Calculated properties

## LaRu3Si2 (lanthanum ruthenium silicide) [#191]
DFT (PBEsol) results
energy of formation: -0.63 eV/atom

## ordered SnS1.5Se0.5 [#156], at 0.5 GPa
GW (G₀W₀@PBE) results
calculated smallest direct gap: 1.602 eV

## ordered GaAs0.25Sb0.75 [#42]
vdW-DF results
remark: doubtful: it includes the strain energy of another functional's geometry
energy of formation: -0.17 eV/atom

## BAlSb2 [R3m], -1% biaxial strain in the (0001) plane
DFT (PBE) results
lattice constant a: 4.007 Å
lattice constant c: 20.50 Å
density: 4.916 g/cm³
mean distance to the nearest neighbour: 2.397 Å
shortest distance from Al to its first shell of neighbours: 2.575 Å
longest distance from Al to its first shell of neighbours: 2.695 Å